Calculated properties

crystal; case; theory; Zr-N distance (bond that the reaction breaks) [Å]; Zr-N Mayer bond order (bond that the reaction breaks); Si-Si distance (bond that the reaction breaks) [Å]; Si-Si Mayer bond order (bond that the reaction breaks); Zr-Si distance (bond that the reaction forms) [Å]; Zr-Si Mayer bond order (bond that the reaction forms)
the product complex of the gas-phase silylation Zr(N(CH3)2)4 + Si2H6 → Zr(N(CH3)2)3(SiH3) + SiH3N(CH3)2; singlet; ωB97X-D3(BJ); 2.53; 0.21; 3.99; 0.00; 2.73; 0.91